| formula | space group | case | method | remark | result |
|---|---|---|---|---|---|
| Hf3ZrC3N | Amm2 | - | BEEF-vdW | - | V/N 12.5 Å³ per atom |
| cubic TiS2 | Fd-3m | under uniaxial strain of -2.4% in the [001] direction, other dimensions fixed | PET-MAD-S 1.6 (machine-learned potential) | - | strain-induced change in total energy 3.306 meV/atom; uniaxial stress (tension positive) -2.250 GPa |
| In5Ga2N7 | R3m | - | GGA-PBEsol | - | V/N 14.3 Å³ per atom |
| Mn5Fe2Ni7 | P4/mmm | - | mBEEF | doubtful: it includes the strain energy of another functional's geometry | ΔEf -0.18 eV atom⁻¹ |